1. CdSnBi2 in I-42d, (114) surface: r2SCAN+rVV10 surface energy 0.5 J m⁻²
2. AlGa2Ni2(01-11) slab in No. 164, spin-restricted: DFT-PBEsol surface energy 1.6 J m⁻²
3. RbAg2VS4 in Ama2: r2SCAN+rVV10 net magnetization 0.0 μ_B/atom
4. La2BaO4(130) slab in No. 63: DFT-r2SCAN (remark: on (130), C next to Ba and La, H to La and O) activation barrier E_a for dissociative adsorption of CH4(g) calculated with the r2SCAN functional 0.60 eV, dissociation barrier of adsorbed CH4 (r2SCAN) 0.74 eV, transition-state energy E_TS for dissociative adsorption of CH4 (r²SCAN) 0.60 eV